First-principles data

Pt2Se3S [P-3m1], (10-18) surface
functional: r²SCAN+rVV10
surface formation energy: 0.89 J m-2

BaAgTiTaO6 [F-43m], (100) surface
functional: r²SCAN
surface formation energy: 1.02 J m-2

nitrogen(III) fluoride(101̄4) surface [R3c, rhombohedral]
functional: r²SCAN+rVV10
surface formation energy: 0.07 J m-2

SrBa₄O₄(101̄7) surface [R3̄m, rhombohedral]
functional: r²SCAN
surface formation energy: 0.33 J m-2

Al₂NiZr(021) surface [Cmcm, orthorhombic], spin-restricted
functional: r²SCAN+rVV10
surface formation energy: 2.13 J m-2

monoclinic ScSr₂SbO₆(112̄) surface
functional: r²SCAN
surface formation energy: 1.48 J m-2

Ba₂Ge₂Te₅(101) surface [Pna2₁, orthorhombic]
functional: r²SCAN+rVV10
surface formation energy: 0.50 J m-2

Nb₂Ti₄GaScO₁₆(211̄) surface [P2, monoclinic]
functional: r²SCAN
surface formation energy: 1.05 J m-2

LaPb₄KSe₆(101) surface [I4₁/amd, tetragonal]
functional: r²SCAN+rVV10
surface formation energy: 0.36 J m-2

TiSe₅(010) surface [Fmm2, orthorhombic]
functional: r²SCAN+D4
remark: perhaps lowered by a distortion
surface formation energy: 0.35 J m-2

Tl5SrTiVS8 [P21212], (013) surface
functional: r²SCAN+rVV10
surface formation energy: 0.36 J m-2

Fe₅Ti₄Sb₄(221) surface [P4̄3m, cubic]
functional: r²SCAN
surface formation energy: 1.56 J m-2

Sc₃Cu₂AgTeSe₅(112̄0) surface [P31m, trigonal]
functional: r²SCAN
surface formation energy: 0.42 J m-2

NbRbSe₃(012) surface [P2₁2₁2₁, orthorhombic]
functional: r²SCAN+rVV10
remark: perhaps lowered by a distortion
surface formation energy: 0.36 J m-2

TiZr₃O₈(100) surface [I4̄2m, tetragonal]
functional: r²SCAN+rVV10
surface formation energy: 1.76 J m-2

TcMoB₄(101) surface [Pmmn, orthorhombic]
functional: r²SCAN
surface formation energy: 2.99 J m-2

Ti₃CuBi₂Sr₂O₁₂(112) surface [C2, monoclinic]
functional: r²SCAN
remark: may be polar
surface formation energy: 0.97 J m-2

Mg₄Sc₄O₃(111) surface [F4̄3m, cubic]
functional: r²SCAN+rVV10
surface formation energy: 0.79 J m-2

PbBi6O12 [P-1], (001) surface
functional: r²SCAN
surface formation energy: 0.24 J m-2

tungsten phosphide(112) surface [I4₁md, tetragonal]
functional: r²SCAN
surface formation energy: 1.99 J m-2

BaLa₂ThB₄O₁₂(001) surface [P1̄, triclinic]
functional: r²SCAN
surface formation energy: 0.76 J m-2

MgGaAsTe [Pca21], (110) surface
functional: r²SCAN+rVV10
surface formation energy: 0.57 J m-2

Sc₄AsSe₄(001) surface [I4/m, tetragonal]
functional: r²SCAN
surface formation energy: 0.42 J m-2

Bi2Ti2O7 [P32], (11-20) surface
functional: r²SCAN
surface formation energy: 0.82 J m-2